Relaxed structures from a DFT study of interstitial H in amorphous In-Ge oxide (In:Ge = 5:1)

They can include metastable forms and reference structures, such as a clean host or a free molecule. Learned potentials proposed many of the starting structures, and made any amorphous part.

A periodic cell (Ge10HIn50O95, charge +1), relaxed in r2SCAN:
156
Lattice="12.7731 0 0 0 12.7731 0 0 0 12.7731" pbc="T T T"
In 4.194 1.995 0.017
O 12.416 8.93 -0.001
O 1.722 6.606 0.081
O 4.207 4.195 0.312
O 4.738 6.689 0.281
O 3.233 9.398 0.322
O 6.048 1.047 0.484
O 0.584 4.046 0.509
In 9.277 5.053 0.62
O 6.125 8.971 0.649
O 12.154 1.118 0.75
O 11.029 6.239 0.839
Ge 4.481 8.296 0.844
O 0.79 11.333 0.823
O 10.148 3.204 0.877
O 7.413 3.844 1.056
In 9.201 11.162 1.093
In 8.582 1.982 1.456
In 0.349 5.948 1.499
O 9.523 9.023 1.504
In 2.84 11.192 1.605
In 12.002 3.103 1.748
In 7.809 7.796 1.717
In 0.14 9.68 2.021
O 4.011 2.237 2.15
O 7.425 11.334 2.133
O 9.767 0.284 2.192
In 6.125 0.232 2.387
O 1.666 0.543 2.382
In 3.685 4.517 2.408
O 11.293 10.919 2.415
O 8.501 5.971 2.518
O 0.574 7.757 2.592
O 4.074 8.111 2.559
In 12.143 0.105 2.732
O 4.408 11.842 2.72
O 2.305 6.022 2.856
O 2.034 9.758 3.016
H 9.486 0.124 3.115
O 12.15 4.887 3.137
O 5.449 5.448 3.064
Ge 2.687 1.713 3.216
O 7.335 1.834 3.168
In 7.256 4.238 3.195
Ge 2.301 7.861 3.156
O 11.986 2.026 3.491
O 2.084 3.37 3.457
O 7.004 8.396 3.479
O 9.345 3.742 3.565
In 10.165 5.663 3.798
In 10.409 9.557 3.805
In 7.085 10.433 4.017
In 5.289 7.394 4.173
O 10.681 7.572 4.162
O 6.333 12.432 4.57
O 3.457 1.155 4.691
O 9.036 10.76 4.654
In 0.746 4.446 4.766
O 12.264 9.519 4.807
In 4.298 11.895 4.8
In 10.452 2.658 4.879
O 3.006 7.764 4.851
O 12.683 12.438 4.884
O 10.016 0.62 5.01
O 5.166 9.736 4.986
O 6.68 3.618 5.085
In 7.268 1.469 5.477
O 0.658 6.468 5.56
O 6.373 6.482 5.72
O 9.294 5.871 5.789
In 0.815 10.706 5.777
O 11.831 3.795 5.914
O 2.79 11.133 5.886
Ge 11.352 0.06 5.961
In 11.726 7.796 6.002
O 4.25 4.5 6.136
Ge 5.945 4.797 6.167
Ge 2.003 7.375 6.281
In 3.708 2.41 6.447
O 7.364 9.5 6.372
O 8.916 2.681 6.503
O 1.824 3.585 6.458
In 8.183 7.511 6.555
Ge 5.638 9.735 6.707
O 5.629 1.503 6.849
O 9.935 8.758 6.761
In 9.005 10.826 6.818
O 1.04 8.751 6.9
O 11.023 11.464 7.004
O 8.099 0.023 7.182
O 5.232 11.356 7.271
O 11.666 1.174 7.362
In 8.934 4.668 7.407
O 2.593 1.085 7.596
In 0.086 3.003 7.572
O 2.929 6.804 7.602
O 6.786 4.562 7.705
O 5.304 8.357 7.66
In 3.067 11.862 7.84
O 0.894 11.406 7.904
In 2.659 4.85 8.144
O 11.521 7.174 8.107
O 0.551 5.117 8.185
In 6.254 0.171 8.344
In 9.243 1.556 8.263
O 8.61 6.605 8.453
O 4.022 3.328 8.583
O 10.21 3.62 8.757
In 1.071 9.525 8.941
O 8.894 10.22 8.854
In 12.003 12.266 8.89
In 10.26 8.661 8.954
O 3.16 10.047 9.006
Ge 12.62 6.333 9.177
O 7.446 2.059 9.347
O 0.874 2.475 9.399
In 5.952 3.587 9.408
In 4.615 8.544 9.543
In 2.907 1.824 9.607
O 3.962 12.747 9.635
O 10.155 0.309 9.715
O 11.792 10.161 9.65
O 0.67 7.671 9.941
O 6.993 12.237 10.152
O 2.308 4.717 10.329
Ge 10.568 4.163 10.399
O 11.893 5.369 10.494
In 7.988 6.579 10.479
O 6.618 8.19 10.54
In 8.904 11.441 10.468
O 6.278 5.212 10.684
O 3.395 7.551 10.787
O 9.733 7.869 10.822
O 5.184 2.302 10.945
O 1.511 10.246 11.006
O 5.128 10.157 11.024
In 3.407 11.246 10.974
O 12.684 12.751 10.972
O 11.441 2.863 11.161
In 0.75 3.607 11.213
O 9.177 4.811 11.189
In 6.933 1.167 11.336
O 2.281 2.072 11.746
Ge 6.563 9.483 11.723
In 12.34 10.771 11.707
In 10.823 0.954 11.8
In 3.29 5.707 11.789
In 1.661 8.315 11.79
O 8.018 10.343 12.064
O 10.386 11.518 12.145
O 8.77 1.018 12.341
In 1.219 0.519 12.711
O 7.825 6.579 12.746
In 10.563 7.983 12.664
O 3.219 12.478 12.687
In 6.157 5.112 12.758

A periodic cell (Ge10HIn50O95, charge +1), relaxed in HSE06:
156
Lattice="12.7731 0 0 0 12.7731 0 0 0 12.7731" pbc="T T T"
In 4.186 2.032 0.011
O 1.695 6.622 0.074
O 4.213 4.221 0.308
O 4.743 6.702 0.27
O 3.244 9.39 0.333
O 6.01 1.039 0.465
O 0.562 4.055 0.514
In 9.282 5.061 0.621
O 6.131 8.967 0.632
O 12.158 1.118 0.734
O 11.031 6.245 0.828
O 0.775 11.341 0.836
O 10.147 3.221 0.912
Ge 4.495 8.3 0.851
O 7.421 3.857 1.035
In 9.182 11.121 1.071
In 8.599 1.971 1.411
O 9.512 9.018 1.421
In 0.344 5.95 1.507
In 2.842 11.19 1.602
In 7.835 7.795 1.717
In 12.004 3.1 1.753
In 0.149 9.656 1.974
O 9.76 0.235 2.133
O 3.958 2.279 2.13
O 7.426 11.325 2.135
In 6.142 0.225 2.363
O 1.653 0.562 2.39
In 3.68 4.511 2.409
O 8.514 5.973 2.518
O 11.336 10.882 2.479
O 0.58 7.756 2.599
O 4.091 8.1 2.563
In 12.17 0.086 2.719
O 4.398 11.878 2.709
O 2.327 6.036 2.808
O 2.038 9.741 2.98
H 9.479 0.095 3.052
O 7.363 1.831 3.104
O 5.461 5.402 3.051
Ge 2.312 7.858 3.146
Ge 2.666 1.733 3.216
In 7.286 4.206 3.165
O 12.15 4.894 3.151
O 6.967 8.397 3.445
O 11.961 1.996 3.461
O 2.064 3.384 3.477
O 9.363 3.775 3.606
In 10.163 5.689 3.813
In 10.473 9.608 3.922
In 7.072 10.432 4.002
In 5.318 7.31 4.125
O 10.67 7.601 4.186
O 6.34 12.473 4.546
O 3.451 1.178 4.677
O 8.997 10.72 4.69
In 0.735 4.447 4.79
O 3.006 7.743 4.835
In 4.308 11.933 4.784
In 10.457 2.643 4.869
O 12.271 9.498 4.946
O 12.684 12.395 4.889
O 10.051 0.615 5.012
O 5.205 9.83 4.994
O 6.741 3.604 5.06
In 7.262 1.472 5.482
O 0.656 6.466 5.58
O 6.378 6.453 5.707
O 9.332 5.885 5.825
In 0.858 10.701 5.811
O 11.854 3.734 5.913
O 2.813 11.182 5.892
Ge 11.373 0.05 5.968
O 4.281 4.432 6.038
In 11.71 7.758 6.037
Ge 5.956 4.76 6.128
Ge 2.024 7.357 6.278
In 3.705 2.415 6.444
O 8.926 2.659 6.51
O 1.827 3.597 6.48
O 7.356 9.465 6.455
In 8.189 7.497 6.596
Ge 5.633 9.757 6.715
O 5.625 1.498 6.839
O 9.925 8.751 6.799
In 8.984 10.821 6.844
O 1.129 8.745 6.93
O 10.991 11.479 7.016
O 8.098 0.025 7.184
O 5.242 11.361 7.324
O 11.734 1.143 7.361
In 8.913 4.646 7.399
O 2.619 1.093 7.603
In 0.116 2.967 7.566
O 2.956 6.719 7.554
O 5.199 8.392 7.635
O 6.772 4.521 7.672
O 0.897 11.399 7.911
In 3.075 11.871 7.855
O 11.524 7.2 8.128
In 2.605 4.833 8.199
O 0.515 5.111 8.201
In 6.267 0.183 8.326
In 9.21 1.562 8.281
O 8.565 6.55 8.456
O 4.011 3.355 8.591
O 10.157 3.614 8.78
In 1.089 9.525 8.947
O 8.924 10.251 8.88
In 11.991 12.249 8.88
In 10.287 8.705 8.971
O 3.155 10.067 9.036
Ge 12.607 6.336 9.189
O 7.414 2.066 9.338
O 0.905 2.506 9.403
In 5.94 3.607 9.403
In 4.613 8.558 9.546
In 2.914 1.831 9.608
O 11.813 10.163 9.65
O 10.153 0.32 9.701
O 3.906 12.752 9.666
O 0.68 7.667 9.932
O 6.983 12.27 10.14
Ge 10.558 4.165 10.402
O 2.285 4.734 10.369
O 11.867 5.378 10.488
In 7.992 6.582 10.481
O 6.624 8.201 10.534
In 8.883 11.482 10.473
O 6.303 5.205 10.685
O 3.398 7.549 10.779
O 9.735 7.873 10.803
O 5.174 2.322 10.943
O 1.504 10.238 11.022
O 5.12 10.154 11.025
In 3.399 11.24 10.983
O 12.672 12.744 10.963
O 11.439 2.869 11.157
In 0.748 3.601 11.229
O 9.19 4.827 11.208
In 6.904 1.182 11.327
Ge 6.557 9.486 11.717
In 12.333 10.777 11.7
In 10.829 0.954 11.786
O 2.277 2.067 11.758
In 3.273 5.727 11.813
In 1.669 8.314 11.774
O 7.983 10.387 12.047
O 10.374 11.528 12.138
O 8.765 1.067 12.288
In 10.568 7.968 12.637
In 1.214 0.512 12.703
O 3.184 12.453 12.688
In 6.162 5.126 12.75
O 7.826 6.583 12.752
O 12.4 8.941 12.751

A periodic cell (Ge10HIn50O95, charge +1), relaxed in r2SCAN:
156
Lattice="12.7731 0 0 0 12.7731 0 0 0 12.7731" pbc="T T T"
In 4.221 1.933 0.029
O 12.413 8.938 0.013
In 1.214 0.54 0.09
O 1.741 6.594 0.123
O 4.733 6.66 0.344
O 4.187 4.156 0.373
O 3.204 9.4 0.35
O 6.216 1.045 0.5
O 0.562 4.054 0.507
In 9.269 5.02 0.643
O 6.084 9.011 0.654
O 12.09 1.07 0.804
O 11.016 6.228 0.848
Ge 4.444 8.287 0.85
O 0.87 11.279 0.75
O 10.076 3.164 0.953
In 9.226 11.125 1.047
O 7.385 3.832 1.069
In 8.446 1.875 1.305
In 0.327 5.957 1.511
O 9.46 9.004 1.482
H 6.639 10.676 1.533
In 2.854 11.238 1.648
In 11.982 3.069 1.713
In 7.78 7.742 1.725
O 9.52 0.192 1.939
In 0.157 9.774 2.049
O 7.246 11.227 2.057
O 4.28 2.051 2.191
O 1.876 0.548 2.27
In 3.711 4.64 2.421
O 11.206 10.883 2.379
In 5.947 0.443 2.488
O 8.506 5.957 2.536
O 0.594 7.814 2.537
O 4.039 8.1 2.57
O 4.498 11.713 2.751
In 11.399 0.167 2.896
O 2.258 6.032 2.962
O 12.178 4.875 3.132
O 5.476 5.49 3.111
O 2.03 9.809 3.097
Ge 2.828 1.688 3.171
O 7.316 1.896 3.207
In 7.278 4.213 3.208
Ge 2.278 7.902 3.191
O 2.244 3.357 3.376
O 6.965 8.444 3.443
O 11.979 2.05 3.486
O 9.346 3.772 3.664
In 10.175 5.651 3.826
In 10.381 9.505 3.781
O 10.726 7.545 4.146
In 7.067 10.439 4.107
In 5.278 7.439 4.206
O 9.038 10.748 4.622
O 6.351 12.432 4.557
O 3.514 1.132 4.689
In 0.822 4.477 4.707
O 12.245 9.523 4.779
In 4.313 11.861 4.836
O 10.155 0.605 4.926
In 10.504 2.689 4.921
O 3.01 7.799 4.879
O 12.694 12.423 4.858
O 5.155 9.692 5.041
O 6.69 3.667 5.119
In 7.312 1.51 5.441
O 0.677 6.478 5.566
O 6.39 6.534 5.747
In 0.833 10.703 5.714
O 9.322 5.911 5.832
O 11.912 3.826 5.905
O 2.797 11.122 5.91
Ge 11.432 0.067 5.99
In 11.737 7.8 6.004
O 4.275 4.551 6.206
Ge 5.972 4.848 6.195
Ge 2.005 7.393 6.299
In 3.74 2.418 6.438
O 1.883 3.608 6.398
O 7.375 9.535 6.361
O 8.958 2.682 6.501
In 8.187 7.533 6.607
O 5.652 1.507 6.787
O 9.952 8.766 6.758
Ge 5.651 9.728 6.758
In 9.049 10.829 6.807
O 1.016 8.761 6.886
O 11.036 11.489 7.027
O 8.148 0.037 7.114
O 5.23 11.368 7.248
O 11.713 1.206 7.358
In 8.958 4.683 7.423
In 0.174 3.005 7.537
O 2.6 1.113 7.585
O 2.944 6.853 7.63
O 6.816 4.599 7.731
O 5.413 8.353 7.736
O 0.894 11.415 7.89
In 3.041 11.877 7.855
In 2.723 4.872 8.131
O 11.538 7.162 8.109
O 0.615 5.12 8.178
In 6.308 0.178 8.255
In 9.269 1.561 8.263
O 8.636 6.632 8.49
O 4.036 3.31 8.588
O 10.178 3.612 8.789
O 8.899 10.205 8.842
In 1.068 9.52 8.926
In 12.034 12.273 8.912
In 10.276 8.652 8.969
O 3.158 10.025 8.965
Ge 12.649 6.319 9.169
O 7.398 2.025 9.261
O 0.875 2.475 9.398
In 5.956 3.586 9.404
In 2.891 1.827 9.627
In 4.569 8.531 9.556
O 11.813 10.141 9.637
O 10.179 0.297 9.671
O 3.893 12.742 9.658
O 0.698 7.653 9.944
O 6.977 12.193 10.066
O 2.346 4.685 10.337
Ge 10.576 4.153 10.423
In 8.91 11.451 10.44
O 11.91 5.352 10.476
In 7.993 6.582 10.506
O 6.604 8.177 10.567
O 6.271 5.201 10.688
O 9.712 7.902 10.85
O 3.409 7.544 10.856
O 5.185 2.298 10.969
O 1.523 10.213 10.979
O 5.092 10.153 11.013
In 3.373 11.254 11.005
O 12.705 12.757 10.992
In 6.906 1.119 11.249
O 11.449 2.866 11.199
In 0.761 3.588 11.223
O 9.194 4.828 11.211
Ge 6.535 9.495 11.702
In 12.369 10.772 11.698
In 10.844 0.927 11.814
O 2.272 2.055 11.792
In 3.283 5.684 11.816
In 1.64 8.305 11.821
O 8.782 1.123 12.096
O 7.936 10.43 12.078
O 10.383 11.467 12.063
In 10.575 7.978 12.677
O 3.296 12.5 12.709
In 6.146 5.077 12.755
O 7.798 6.55 12.76

A periodic cell (Ge10HIn50O95, charge +1), relaxed in HSE06:
156
Lattice="12.7731 0 0 0 12.7731 0 0 0 12.7731" pbc="T T T"
In 4.223 1.95 0.025
O 7.795 6.551 0
In 1.215 0.548 0.096
O 1.71 6.606 0.11
O 4.731 6.675 0.333
O 4.187 4.177 0.383
O 3.212 9.395 0.35
O 6.22 1.044 0.495
O 0.533 4.062 0.505
In 9.271 5.027 0.645
O 6.084 9.016 0.644
O 0.863 11.293 0.737
O 12.089 1.08 0.774
O 11.016 6.235 0.838
Ge 4.454 8.294 0.855
O 10.059 3.177 0.988
In 9.223 11.104 1.028
O 7.383 3.846 1.072
In 8.452 1.866 1.292
O 9.457 9.004 1.405
In 0.32 5.96 1.517
H 6.65 10.655 1.542
In 2.85 11.247 1.639
In 11.972 3.066 1.702
In 7.813 7.748 1.728
O 9.531 0.166 1.905
In 0.163 9.761 1.985
O 7.251 11.21 2.063
O 4.282 2.046 2.173
O 1.88 0.575 2.257
In 3.715 4.657 2.426
O 11.233 10.855 2.428
In 5.948 0.443 2.474
O 8.525 5.964 2.537
O 0.582 7.82 2.539
O 4.047 8.102 2.569
O 4.479 11.741 2.747
In 11.385 0.155 2.888
O 2.267 6.057 2.91
O 2.023 9.8 3.045
O 12.181 4.879 3.143
O 5.479 5.481 3.116
Ge 2.838 1.701 3.159
O 7.332 1.881 3.189
In 7.299 4.213 3.194
Ge 2.276 7.909 3.172
O 2.264 3.37 3.38
O 6.951 8.451 3.416
O 11.954 2.034 3.454
O 9.355 3.801 3.696
In 10.175 5.674 3.843
In 10.446 9.546 3.883
In 7.069 10.437 4.104
In 5.295 7.425 4.188
O 10.708 7.567 4.186
O 6.348 12.433 4.542
O 3.515 1.143 4.675
In 0.81 4.465 4.721
O 9.021 10.72 4.658
In 4.315 11.876 4.823
O 10.182 0.605 4.924
In 10.503 2.682 4.909
O 2.992 7.794 4.857
O 12.255 9.505 4.901
O 12.691 12.387 4.869
O 5.182 9.715 5.047
O 6.728 3.672 5.099
In 7.303 1.518 5.428
O 0.672 6.466 5.574
O 6.378 6.524 5.746
In 0.856 10.704 5.757
O 11.927 3.774 5.898
O 9.327 5.909 5.858
O 2.813 11.149 5.912
Ge 11.444 0.061 5.994
In 11.734 7.774 6.043
O 4.291 4.489 6.156
Ge 5.969 4.831 6.168
Ge 2.014 7.372 6.287
In 3.742 2.413 6.432
O 1.88 3.604 6.407
O 7.375 9.51 6.408
O 8.962 2.662 6.501
In 8.191 7.518 6.639
O 5.658 1.498 6.77
O 9.944 8.755 6.797
Ge 5.653 9.735 6.765
In 9.036 10.82 6.833
O 1.071 8.741 6.914
O 11.01 11.505 7.036
O 8.15 0.034 7.113
O 5.24 11.365 7.277
O 11.766 1.182 7.355
In 8.923 4.663 7.42
In 0.191 2.981 7.529
O 2.634 1.108 7.586
O 2.968 6.78 7.576
O 6.793 4.566 7.707
O 5.354 8.373 7.736
O 0.896 11.405 7.894
In 3.05 11.874 7.867
O 11.536 7.174 8.129
In 6.327 0.183 8.232
In 2.688 4.852 8.163
O 0.596 5.116 8.183
In 9.237 1.565 8.272
O 8.59 6.583 8.494
O 4.023 3.323 8.61
O 10.127 3.611 8.805
In 1.086 9.516 8.929
O 8.922 10.223 8.866
In 12.021 12.259 8.9
In 10.298 8.681 8.985
O 3.156 10.034 8.984
Ge 12.644 6.318 9.173
O 7.376 2.035 9.254
O 0.899 2.503 9.394
In 5.944 3.598 9.408
In 2.884 1.822 9.622
In 4.573 8.547 9.572
O 11.833 10.139 9.63
O 10.169 0.304 9.654
O 3.83 12.738 9.685
O 0.705 7.648 9.932
O 6.978 12.228 10.052
Ge 10.566 4.157 10.421
O 2.324 4.706 10.367
In 8.896 11.477 10.442
O 11.894 5.352 10.46
In 7.993 6.585 10.511
O 6.612 8.189 10.576
O 6.295 5.188 10.7
O 3.41 7.539 10.846
O 9.719 7.895 10.833
O 5.195 2.306 10.981
O 1.522 10.206 10.984
O 5.09 10.159 11.015
In 3.365 11.247 11.019
O 12.689 12.753 10.966
In 6.906 1.134 11.246
O 11.445 2.871 11.187
In 0.758 3.585 11.23
O 9.209 4.844 11.229
Ge 6.531 9.505 11.705
In 12.37 10.784 11.679
In 10.847 0.927 11.793
O 2.27 2.055 11.8
In 3.265 5.699 11.837
In 1.648 8.303 11.801
O 10.379 11.471 12.048
O 8.787 1.154 12.08
O 7.911 10.468 12.067
In 10.582 7.968 12.652
O 3.28 12.493 12.71
In 6.146 5.09 12.758
O 12.401 8.951 12.757

A periodic cell (Ge10HIn50O95, charge +1), relaxed in r2SCAN:
156
Lattice="12.7731 0 0 0 12.7731 0 0 0 12.7731" pbc="T T T"
In 6.105 5.101 0.036
O 7.768 6.529 0.007
In 4.206 1.947 0.076
In 1.228 0.575 0.204
O 4.166 4.17 0.305
O 4.639 6.654 0.336
O 3.148 9.376 0.388
O 6.115 1.025 0.502
O 0.563 3.985 0.55
In 9.265 5.016 0.629
O 6.092 8.929 0.652
O 11.017 6.222 0.786
Ge 4.436 8.29 0.836
O 0.897 11.273 0.789
O 12.113 1.089 0.935
O 10.109 3.169 0.94
O 7.374 3.825 1.069
In 9.129 11.14 1.078
In 8.455 1.925 1.362
In 0.304 5.928 1.443
O 9.459 8.963 1.504
In 7.762 7.72 1.748
In 2.879 11.245 1.676
In 11.976 3.064 1.82
O 9.605 0.26 1.857
In 0.119 9.77 2.005
O 7.324 11.198 2.124
O 4.155 2.291 2.202
O 1.905 0.543 2.324
In 6.169 0.168 2.421
In 3.701 4.535 2.407
O 0.69 7.825 2.38
O 11.172 10.876 2.35
O 8.519 5.902 2.536
O 4.024 8.136 2.573
O 4.449 11.806 2.827
O 2.273 5.996 2.93
In 11.386 0.137 2.98
O 12.164 4.904 3.11
O 5.461 5.471 3.067
Ge 2.806 1.726 3.22
O 7.277 1.85 3.197
In 7.265 4.182 3.218
Ge 2.296 7.831 3.165
O 1.973 9.855 3.206
O 2.132 3.361 3.441
O 7.021 8.341 3.527
O 11.994 2.033 3.586
O 9.343 3.664 3.695
In 10.324 9.415 3.668
In 10.151 5.56 3.869
In 7.097 10.394 4.049
In 5.264 7.415 4.191
O 10.67 7.469 4.162
O 12.23 9.437 4.616
O 9.067 10.656 4.635
O 6.412 12.401 4.609
O 3.519 1.188 4.729
In 0.79 4.513 4.695
O 0.001 12.312 4.839
O 2.985 7.798 4.866
In 4.387 11.948 4.924
O 10.271 0.48 5.001
In 10.505 2.588 5.007
O 5.155 9.688 5.023
O 6.664 3.643 5.13
In 1.08 10.524 5.154
In 7.278 1.481 5.45
O 0.66 6.522 5.577
O 9.187 5.841 5.805
O 6.328 6.522 5.761
O 11.827 3.945 5.884
O 2.779 11.246 5.94
In 11.716 7.836 5.973
Ge 11.569 12.679 6.061
O 4.266 4.57 6.207
Ge 5.971 4.833 6.211
Ge 1.979 7.45 6.305
O 1.865 3.662 6.405
O 7.373 9.535 6.395
In 3.738 2.447 6.457
O 8.943 2.628 6.539
In 8.13 7.518 6.515
O 9.917 8.703 6.726
Ge 5.645 9.73 6.74
O 5.625 1.473 6.801
O 1.038 8.895 6.807
In 9.098 10.82 6.787
O 11.093 11.401 7.116
O 8.135 0.004 7.156
O 11.824 1.262 7.238
O 5.199 11.372 7.226
In 8.963 4.658 7.432
In 0.131 3.151 7.497
O 2.899 6.909 7.642
O 2.612 1.217 7.688
O 6.828 4.598 7.744
O 5.355 8.371 7.73
In 2.979 11.953 7.892
In 2.765 4.913 8.085
O 11.511 7.09 8.062
O 0.653 5.125 8.233
In 6.275 0.138 8.281
In 9.238 1.499 8.305
O 0.914 11.68 8.383
O 8.6 6.681 8.486
O 4.093 3.378 8.572
O 10.214 3.615 8.777
O 8.964 10.197 8.836
In 10.065 8.426 8.904
In 1.058 9.623 8.882
H 11.441 10.623 8.904
O 3.159 10.071 8.996
In 12.5 0.419 9.148
Ge 12.636 6.342 9.17
O 7.383 2.008 9.299
O 0.725 2.329 9.369
In 5.993 3.59 9.437
In 4.579 8.575 9.58
O 11.715 9.959 9.571
O 10.332 0.388 9.705
In 3.029 1.918 9.706
O 3.982 12.767 9.654
O 0.682 7.708 9.878
O 7.046 12.175 10.07
O 2.357 4.514 10.309
Ge 10.573 4.15 10.426
In 9.001 11.466 10.412
O 11.919 5.345 10.475
In 7.924 6.569 10.53
O 6.586 8.214 10.572
O 6.237 5.205 10.722
O 3.375 7.514 10.797
O 5.119 2.278 10.95
O 9.665 7.826 10.862
O 1.473 10.229 10.981
In 3.348 11.291 10.988
O 5.059 10.162 11.101
O 12.722 0.092 11.23
O 11.437 2.852 11.208
O 9.17 4.806 11.191
In 6.85 1.073 11.276
In 0.73 3.552 11.262
In 3.256 5.654 11.749
Ge 6.54 9.52 11.744
In 12.366 10.843 11.709
O 2.259 2.046 11.783
In 1.616 8.304 11.779
In 10.776 0.973 12.033
O 7.991 10.399 12.044
O 8.714 1.177 12.137
O 10.383 11.499 12.086
O 1.618 6.513 12.723
In 10.547 7.992 12.666
O 12.369 8.977 12.733
O 3.277 12.504 12.722

A periodic cell (Ge10HIn50O95, charge +1), relaxed in HSE06:
156
Lattice="12.7731 0 0 0 12.7731 0 0 0 12.7731" pbc="T T T"
In 6.106 5.106 0.025
O 7.759 6.534 0.022
In 4.206 1.956 0.065
In 1.221 0.576 0.193
O 4.17 4.189 0.291
O 4.641 6.661 0.338
O 3.152 9.379 0.395
O 6.092 1.007 0.495
O 0.541 4.012 0.538
In 9.262 5.035 0.638
O 6.084 8.932 0.64
O 11.01 6.243 0.798
Ge 4.435 8.294 0.838
O 0.899 11.284 0.777
O 12.108 1.108 0.894
O 10.101 3.204 0.983
O 7.369 3.839 1.077
In 9.121 11.129 1.067
In 8.485 1.934 1.369
In 0.296 5.941 1.453
O 9.459 8.976 1.488
In 7.779 7.731 1.749
In 2.877 11.265 1.671
O 9.609 0.237 1.843
In 11.98 3.07 1.802
In 0.139 9.772 1.96
O 7.337 11.198 2.137
O 4.12 2.332 2.174
O 1.907 0.569 2.31
In 6.187 0.158 2.406
In 3.695 4.542 2.394
O 0.679 7.839 2.4
O 11.208 10.861 2.386
O 8.518 5.913 2.542
O 4.023 8.139 2.572
O 4.446 11.831 2.813
O 2.28 6.013 2.876
In 11.377 0.133 2.971
O 12.163 4.908 3.118
O 5.445 5.452 3.088
Ge 2.801 1.748 3.211
O 7.295 1.84 3.178
In 7.271 4.186 3.208
Ge 2.298 7.833 3.151
O 1.961 9.862 3.195
O 11.965 2.025 3.546
O 2.127 3.376 3.451
O 6.978 8.35 3.494
O 9.339 3.691 3.73
In 10.365 9.433 3.71
In 10.143 5.577 3.874
In 7.09 10.391 4.048
In 5.269 7.381 4.171
O 10.664 7.478 4.178
O 6.407 12.411 4.599
O 3.533 1.206 4.705
In 0.776 4.503 4.706
O 12.22 9.435 4.715
O 9.045 10.61 4.657
O 2.979 7.781 4.846
O 0.002 12.29 4.843
In 4.386 11.957 4.901
O 10.296 0.483 4.993
In 10.507 2.583 4.992
O 5.18 9.729 5.034
O 6.691 3.649 5.118
In 1.095 10.517 5.152
In 7.273 1.489 5.438
O 0.658 6.513 5.583
O 9.199 5.846 5.834
O 6.325 6.513 5.761
O 11.855 3.885 5.885
O 2.786 11.271 5.928
In 11.707 7.817 5.992
Ge 11.577 12.669 6.058
O 4.29 4.522 6.215
Ge 5.98 4.821 6.202
Ge 1.986 7.436 6.293
O 1.879 3.656 6.406
O 7.371 9.51 6.448
In 3.751 2.434 6.453
O 8.951 2.607 6.536
In 8.127 7.504 6.552
O 5.645 1.479 6.799
O 9.909 8.682 6.753
O 1.097 8.891 6.813
Ge 5.646 9.745 6.75
In 9.099 10.797 6.803
O 11.074 11.411 7.114
O 11.868 1.236 7.233
O 8.151 12.766 7.159
O 5.207 11.376 7.261
In 8.946 4.637 7.426
In 0.172 3.107 7.484
O 2.906 6.853 7.603
O 2.644 1.206 7.676
O 6.827 4.581 7.736
O 5.298 8.395 7.727
In 2.981 11.942 7.895
In 2.748 4.891 8.095
O 11.531 7.102 8.069
O 0.641 5.095 8.232
In 6.31 0.139 8.26
In 9.218 1.5 8.312
O 0.917 11.669 8.383
O 8.594 6.676 8.505
O 4.072 3.379 8.612
O 10.154 3.617 8.802
In 10.066 8.411 8.916
In 1.068 9.617 8.875
O 8.993 10.192 8.851
H 11.448 10.598 8.896
O 3.151 10.07 9.011
In 12.498 0.399 9.138
Ge 12.649 6.33 9.16
O 7.372 2.011 9.293
O 0.736 2.303 9.365
In 5.984 3.587 9.44
In 4.576 8.587 9.589
O 11.731 9.944 9.563
O 10.326 0.396 9.697
In 3.011 1.895 9.699
O 3.908 12.756 9.681
O 0.709 7.691 9.854
O 7.061 12.206 10.063
O 2.316 4.556 10.333
Ge 10.565 4.162 10.428
In 8.994 11.462 10.408
O 11.901 5.354 10.451
In 7.926 6.577 10.544
O 6.586 8.221 10.579
O 6.275 5.186 10.725
O 3.389 7.519 10.809
O 9.66 7.838 10.873
O 5.137 2.269 10.957
O 1.465 10.218 10.982
In 3.333 11.278 11.002
O 5.059 10.17 11.093
O 12.712 0.078 11.215
O 11.436 2.865 11.2
O 9.191 4.833 11.219
In 6.86 1.083 11.285
In 0.728 3.545 11.262
Ge 6.53 9.524 11.746
In 12.36 10.841 11.69
O 2.256 2.049 11.782
In 3.229 5.669 11.774
In 1.623 8.303 11.755
In 10.777 0.968 11.998
O 7.965 10.425 12.039
O 8.722 1.221 12.145
O 10.374 11.498 12.071
O 1.604 6.546 12.737
In 10.549 7.996 12.666
O 12.357 8.991 12.72
O 3.254 12.5 12.718
